the aqueous cleavage of the Ga-O bond of Ga(OH)2(H2O)-OIn(OH)2(H2O) (a cluster model of an oxide of In, Ga, Zn or Sn, such as IGZO or ITO) by oxalic acid (3 extra explicit H2O, [etchant] = 1 M, incoming ligand coordinates to the metal first) was studied in r2SCAN-D4/SMD//B3LYP-D4 (remark: this method missed its lab check; the metal has fewer neighbors than in many solids, so may react far more easily than its film; the metal may hold too few waters; ωB97M-V's barriers on metals are below measured ones; forms with a further bridge, which can be much lower, were left out), where its Δ‡G at 25 °C (greatest increase from the reactants or any preceding local minimum) equals 46.1 kJ/mol and its log10 of the pseudo-first-order Eyring rate constant per bond in s⁻¹ at 25 °C and 1 mol/L etchant equals 4.7.